Calculated properties

[r²SCAN] Co16BeAl15 [Cmmm]: largest atomic magnetic moment = 0.58 Bohr magnetons, magnetisation μ0M = 0.00 T, magnitude of the spin polarisation of the Fermi-level density of states = 0.00 %
[r²SCAN] Sn7O8 [#14]: volumetric mass density = 5.94 g/cm³, cohesion energy = 4.49 eV/atom
[r²SCAN] Bi8In3IrTa3AsO28 [P1], (11-1) surface (remark: may be polar): surface energy = 0.91 J/m²
[HSE06+D3] Ga4GeSb2Te [#121]: magnetic moment = 0.00 Bohr magnetons per atom
[vdW-DF3-opt2] 3R-niobium(IV) sulfide: volume = 19.1 Å³ per atom
[r²SCAN] MnCu3Sb2 [P4mm]: formation enthalpy = -0.01 eV/atom
[r²SCAN] Sr10As2Se7 [P-1]: magnetic moment = 0.00 Bohr magnetons per atom
[r2SCAN+U] Gd7Cu16FeO32 [#3]: volume = 10.9 Å³ per atom
[r2SCAN0] Sr3Y8CuF32 [#1]: formation enthalpy = -4.33 eV/atom
[r2SCAN+U] AgIn5V6O24 [#2]: formation enthalpy = -2.06 eV/atom
[HSE06] Be3Al4As4Te3 [#173]: magnetic moment = 0.00 Bohr magnetons per atom
[r²SCAN] LaNiO3 [#190]: magnetic moment = 0.00 Bohr magnetons per atom